- Ni(NO) on the Ni/Si-terminated (111) surface of NiSi: rev-vdW-DF2 (remark: some starts fell apart, so it may be short-lived) shortest adsorbate-to-substrate Ni–Si bond distance 2.28 Å, shortest bond from adsorbate Ni to surface Ni 2.55 Å, d(Ni–N) in the adsorbate 1.68 Å, d(N–O) in the adsorbate 1.17 Å